crystal & space group & case & theory & remark & result \\
\hline
W2MoGeSi5 & Cm & (010) surface, 6.8 Å film & DFT (r2SCAN) & - & density of states within about 0.2 eV of the Fermi level 0.660 states/eV per atom \\
L12 TiCo₃ & #221 & (111) surface, film 4.1 angstroms in thickness & DFT (PBEsol) & doubtful & density of states within about 0.2 eV of the Fermi level 1.253 states/eV per atom; spin polarisation near the Fermi level -59.92 %; largest spin moment on one atom 1.297 μB \\
Ni2Ge & P63/mmc & (11-20) surface, 6.0 Å film & PW91 & - & density of states within about 0.2 eV of the Fermi level 0.713 states/eV per atom \\
anti-CdI2-type dititanium monoxide & #164 & (10-10) surface, film 5.2 angstroms in thickness & DFT (PBE) & - & density of states within about 0.2 eV of the Fermi level 1.705 states/eV per atom \\
hafnium(IV) carbide (HfC) & - & (001)-cut slab, t ≈ 14 Å, outermost Hf atoms replaced with Nb & DFT (PBE) & - & density of states within about 0.2 eV of the Fermi level 0.200 states/eV per atom \\
B2 CaCd & Pm-3m & - & RPBE & - & density of states within about 0.2 eV of the Fermi level 0.624 states/eV per atom \\
gadolinium yttrium nitride GdYN₂ & #123 & (110) surface, film 9.8 angstroms in thickness & DFT (PBEsol) & - & density of states within about 0.2 eV of the Fermi level 0.015 states/eV per atom; largest spin moment on one atom 6.784 μB \\
Ti₄CN₃ & #123 & (110) surface, film 4.2 angstroms in thickness & DFT (PBEsol) & - & density of states within about 0.2 eV of the Fermi level 0.477 states/eV per atom \\